Calculated properties

the study of a defect (r2SCAN, against HSE06's band edges) run on monoclinic BaCaTiO₄ (P2₁/c), V(O) center finished: mid-gap formation energy of an O vacancy at the oxygen-poor limit = -0.87 eV
the study of a defect (r2SCAN, against HSE06's band edges) run on orthorhombic Y₃BO₆ (Cmc2₁), V(O) center finished: mid-gap formation energy of an O vacancy at the oxygen-poor limit = 0.47 eV
the study of a defect (r2SCAN, against HSE06's band edges) run on cubic Ba₂AlTaO₆ (Fm3̄m), V(O) center finished: mid-gap formation energy of an O vacancy at the oxygen-poor limit = -0.29 eV
the study of a defect (r2SCAN, against HSE06's band edges) run on orthorhombic BaSrZr₂O₆ (Pmn2₁), V(O) center finished: mid-gap formation energy of an O vacancy at the oxygen-poor limit = -1.96 eV
the study of a defect (r2SCAN, against HSE06's band edges) run on monoclinic SrLaAlO₄ (C2/m), V(O) center finished: mid-gap formation energy of an O vacancy at the oxygen-poor limit = -1.31 eV
the study of a defect (r2SCAN, against HSE06's band edges) run on trigonal ThTi₂O₆ (P3̄1m), V(O) center finished: mid-gap formation energy of an O vacancy at the oxygen-poor limit = -0.91 eV